{"compound": "interstitial N at the coincidence interface of Si-terminated NiSi2(111) with N-terminated TiN(111)", "system": "one solute atom per 0.88 nm², with TiN strained -2.8% and -2.8% to fit a 7:12 surface-cell match at 10.9° rotation", "method": "PBEsol", "remark": "not checked against measurements; an idealized interface, with no sites tried inside the TiN", "ΔE_seg for the preferred segregation site, vs an interstitial site in bulk NiSi2 (<0 = bound) [eV]": -1.93}